Computed values

Crystal, Space group, Functional, Modulus of rigidity [GPa], Young's modulus of elasticity [GPa], expt.
Rb2LiTbCl6, Fm-3m, r2SCAN+rVV10, 15, 37, -
Ti4Ga3C6, P6_3/mmc, DFT (r2SCAN), 148, 357, -
TiVN2, P4/mmm, DFT (r2SCAN), 197, 479, -
TbAu6Zn6, Immm, DFT (r2SCAN), 24, 68, -
LaZrSbO6, P312, DFT (r2SCAN), 55, 146, -
BaMg2Ag3, Cmcm, DFT (r2SCAN), 15, 40, -
Pd4GaGe3, Cm, DFT (r2SCAN), 26, 72, -
lithium zinc thiophosphate (LiZnPS4), I-4, r2SCAN+rVV10, 17, 44, -
hexagonal dilithium peroxide, P6_3/mmc, r2SCAN+rVV10, 60, 146, -
HfTi2N4, Pnma, DFT (r2SCAN), 99, 256, -
DyPd5Ga, P4/mmm, DFT (r2SCAN), 50, 134, -
lanthanum iron oxide perovskite, Pnma, DFT (r2SCAN), 81, 211, Young's modulus = 213 GPa (ceramic)
Zr4TaAl3, I4/mcm, DFT (PBEsol), 46, 122, -
CrB-type scandium monosilicide, -, r2SCAN+rVV10, 77, 187, -
Au4Tl3Sn4, Immm, DFT (r2SCAN), 12, 33, -
NbMn3Pd12, P4/mmm, DFT (r2SCAN), 60, 161, -
SmSb3Se6, P21/m, r2SCAN+rVV10, 13, 35, -
KSc4S6, Cmcm, r2SCAN+rVV10, 39, 98, -
In2GeS, I-42d, DFT (r2SCAN), 23, 60, -
Ta3W13, Amm2, DFT (r2SCAN), 139, 362, -
Mg2Al2Po5, P-3m1, r2SCAN+rVV10, 15, 39, -
Hf3Zn3N, Fd-3m, DFT (r2SCAN), 95, 235, -
GaTi2F9, P-3m1, DFT (r2SCAN), 48, 127, -
Sc2GaTe, Cmcm, DFT (PBEsol), 45, 112, -